Simulation summary

With r²SCAN+rVV10, we obtain for monoclinic PdTeO3 (P21/m, no. 11) a bulk elastic modulus of 42 GPa.